interstitial K in amorphous Ga2O3, EF halfway between the valence and conduction band edges
functional: PBEsol on r2SCAN geometries
remark: not checked against measurements; a learned potential made the glass
equilibrium charge state: 1 e

interstitial Mg in p-OSG (SiCOH), CH3/Si = 2/3, EF halfway between the valence and conduction band edges
functional: PBEsol on r2SCAN geometries
remark: not checked against measurements; the glass is a bond-switching model
equilibrium charge state: 2 e

interstitial Zn in amorphous AlN, EF halfway between the valence and conduction band edges
functional: DD-PBE0 on r2SCAN geometries
remark: not checked against measurements; a learned potential made the glass; no lower charge was tried
equilibrium charge state: 2 e

Si (elemental silicon) [#227], N interstitial at the 30° Shockley partial dislocation, Burgers vector 1/6⟨112⟩, line along ⟨110⟩, glide plane (111), core structure: glide set, with its core atoms paired along the line, one defect per 15.4 Å of line
functional: HSE06 on r2SCAN geometries
remark: not checked against measurements
ground-state charge of the core-segregated defect with EF at the middle of the band gap: 0.00 e
thermodynamically stable defect charge state in bulk, midgap Fermi level: 0.00 e
ε(+1/0) − E_VBM,bulk at the core: 0.53 eV
ε(0/-1) − E_VBM,bulk at the core: 0.69 eV
ε(+1/0) − E_VBM in the bulk: 0.52 eV
ε(0/-1) − E_VBM in the bulk: 0.87 eV

La atom inserted into amorphous SiOCN containing 11% H, EF halfway between the valence and conduction band edges
functional: r²SCAN
remark: not checked against measurements; the glass is a bond-switching model
equilibrium charge state: 1 e

SiC (carborundum) [#186], C_i at the 90° C-core Shockley partial in the basal plane, 4H polytype, Burgers vector 1/3⟨1-100⟩, line along ⟨11-20⟩, glide plane (0001), core structure: glide set, with the double-period reconstruction, one defect per 12.3 Å of line
functional: HSE06 on r2SCAN geometries
remark: not checked against measurements
ground-state charge of the core-segregated defect with EF at the middle of the band gap: 0.00 e
thermodynamically stable defect charge state in bulk, midgap Fermi level: 0.00 e
ε(0/-1) − E_VBM,bulk at the core: 2.12 eV
ε(+2/+1) − E_VBM in the bulk: 0.99 eV
ε(+1/0) − E_VBM in the bulk: 1.52 eV
ε(0/-1) − E_VBM in the bulk: 2.58 eV

interstitial Ag in amorphous As2Se3, EF halfway between the valence and conduction band edges
functional: r²SCAN
remark: this method missed its lab check; a learned potential made the glass; no lower charge was tried; the guest binds to a flaw of the glass in some cells
equilibrium charge state: -1 e

interstitial La atom in a-SiO2 with an OH:Si ratio of 1:6, EF halfway between the valence and conduction band edges
functional: r2SCAN+rVV10 on r2SCAN geometries
remark: not checked against measurements; the glass is a bond-switching model
equilibrium charge state: 1 e

GaAs (gallium monoarsenide) [#216], Ga-site Zn at the 30° As-core Shockley partial, Burgers vector 1/6⟨112⟩, line along ⟨110⟩, glide plane (111), core structure: glide set, with its core atoms paired along the line, one defect per 16.0 Å of line
functional: HSE06 on r2SCAN geometries
remark: not checked against measurements
ground-state charge of the core-segregated defect with EF at the middle of the band gap: -1 e
thermodynamically stable defect charge state in bulk, midgap Fermi level: -1 e

AlN (aluminium nitride) [#186], Ga replacing Al at a screw-type threading dislocation with a c-type Burgers vector, b = [0001], line direction [0001], lowest-energy core found, one defect every 10.0 Å along the line
functional: HSE06 on r2SCAN geometries
remark: not checked against measurements
ground-state charge of the core-segregated defect with EF at the middle of the band gap: 0.00 e
thermodynamically stable defect charge state in bulk, midgap Fermi level: 0.00 e
ε(0/-2) − E_VBM,bulk at the core: 3.70 eV

interstitial Sr in amorphous Al2O3, EF halfway between the valence and conduction band edges
functional: DD-PBE0 on r2SCAN geometries
remark: not checked against measurements; a learned potential made the glass
equilibrium charge state: 2 e

interstitial K atom in a-SiO2 with an OH:Si ratio of 1:6, EF halfway between the valence and conduction band edges
functional: HSE06 on r2SCAN geometries
remark: not checked against measurements; the glass is a bond-switching model
equilibrium charge state: 1 e

interstitial Li in amorphous ZrO2, EF halfway between the valence and conduction band edges
functional: r2SCAN+rVV10 on r2SCAN geometries
remark: not checked against measurements; a learned potential made the glass
equilibrium charge state: 1 e

interstitial Zn in PSG, P/Si = 0.125, EF halfway between the valence and conduction band edges
functional: r²SCAN
remark: not checked against measurements; the glass is a bond-switching model; no lower charge was tried
equilibrium charge state: 0.00 e

interstitial Mo in amorphous Si4O5N2, EF halfway between the valence and conduction band edges
functional: HSE06 on r2SCAN geometries
remark: not checked against measurements; a learned potential made the glass; no lower charge was tried
equilibrium charge state: 0.00 e

interstitial In in amorphous Al2O3, EF halfway between the valence and conduction band edges
functional: PBEsol on r2SCAN geometries
remark: not checked against measurements; a learned potential made the glass
equilibrium charge state: 1 e